First-principles data

compound; symmetry; case; functional; remark; result; measured
hexagonal CaRh3Sn2; P6/mmm; constrained to the CaRh3Ge2 lattice; optB88-vdW; -; calculated Eg 0.00 eV; -
cubic Al7Ti; Fm-3m; -; r2SCAN+D3(BJ)-ATM; -; volume per atom 15.7 Å^3/atom; -
tetragonal BiRh4Zn3; I4/mmm; -; r²SCAN; -; density of states within about 0.2 eV of the Fermi energy 0.233 states/eV per atom; -
monoclinic Mg2N3Ta; C2/c; -; MACE-MPA-0 (machine-learned potential); -; volume per atom 12.4 Å^3/atom; -
trigonal CdGeSe; P3m1; -; mBEEF; -; "power reflection coefficient at 589 nm 69.08 %; n(589 nm) 3.221; imaginary part of the refractive index at 589 nm 4.884; n(193 nm) 0.908; imaginary part of the refractive index at 193 nm 1.790"; -
orthorhombic BBaF5; Pmn21; -; MGGAC; -; median ħω of optical transitions 18.53 eV; -
monoclinic BeCdMg3SeTe4; Cm; -; GW (G0W0@r2SCAN); -; calculated Eg 2.73 eV; -
tetragonal ordered Ga0.6Al0.4As; I-4m2; (001) in-plane biaxial strain of +1%; HSE06; doubtful: the k-mesh, or the interpolation on it, may be too coarse; calculated minimum vertical band gap 1.675 eV; Ga0.6Al0.4As (alloy, F-43m): band gap 1.92 eV (film, 296 K, band-edge photoluminescence peak energy, composition by AES)